Simulation summary

- D03 Mn3Ga, Fe_Mn (next to 8 Mn), 1 in 24: DFT (PBE) (remark: not the ground state) density of states within about 0.4 eV of the Fermi energy 1.220 states/eV per atom, spin polarisation near the Fermi level 2.95 %, net spin magnetization integrated over the cell 30.43 μ_B, largest atomic spin magnetic moment 1.432 μ_B
- N4 Ti3 Zr1 [#12]: r2SCAN meta-GGA density of states within about 0.4 eV of the Fermi energy 0.389 states/eV per atom
- cubic Laves phase SrPd2, Ba_Sr, 25% Ba: LAK density of states within about 0.4 eV of the Fermi energy 0.351 states/eV per atom
- Si2CGe [P3m1], B substituting for C (site 2 of 2), 12.5% B: r2SCAN meta-GGA (remark: doubtful) density of states within about 0.4 eV of the Fermi energy 0.086 states/eV per atom
- SbTe2I [Pmma], neutral I vacancy, 32-atom cell: vdW-DF-C09 (remark: doubtful) density of states within about 0.4 eV of the Fermi energy 0.383 states/eV per atom
- Al1 N4 Ti3 [#215]: DFT (PBEsol) density of states within about 0.4 eV of the Fermi energy 0.520 states/eV per atom
- Al6 Nb1 Ta1 [#65], Cd_Al (site 2 of 3), 1 in 24: r2SCAN meta-GGA density of states within about 0.4 eV of the Fermi energy 0.196 states/eV per atom
- Au3 Bi2 Cu1 In2 Sn1 [#156]: revTPSS density of states within about 0.4 eV of the Fermi energy 0.397 states/eV per atom